Within HSE06 hybrid DFT, the (100) surface of Hf4RhPd [Cmmm] (4.6 Å film) is found to have a vacuum work function of 3.85 eV. Within DFT (PBEsol), the (100) surface of NbAs2 (niobium diarsenide) [C2/m, No. 12] (film 12.2 angstroms in thickness) is found to have a vacuum work function of 4.68 eV. Within DFT-LDA, the (010) surface of Ba2 O6 Sr1 Ta1 [C2/m, No. 12] (film 12.1 angstroms in thickness) is found to have a vacuum work function of 5.18 eV. Within DFT (PBEsol), the (010) surface of Nb1 Sb4 V1 [Cm, No. 8] (film 5.4 angstroms in thickness) is found to have a vacuum work function of 4.38 eV. Within HSE06 hybrid DFT, a (001) slab of Cu2 Y3 Zn4 (around 8 Å in thickness, indices relative to the ordered structure's axes, outermost Y exchanged for Sc) is found to have a vacuum work function of 3.55 eV. A (110) film of Fe2Ge (about 11 Å thick) was studied in DFT (PBEsol), where its vacuum work function equals 4.68 eV. Within DFT (PBEsol), the (010) surface of Al3 Pt1 [Pnma, No. 62] (film 11.5 angstroms in thickness) is found to have a vacuum work function of 3.91 eV. Within WC, the (010) surface of C2 N2 Ti3 V1 [Cm, No. 8] (film 7.4 angstroms in thickness) is found to have a vacuum work function of 3.32 eV.